copper(I) dicyanamide [Cmcm, no. 63] by PET-MAD-S 1.6+D3(BJ) (machine-learned potential) → formation energy 0.28 eV per atom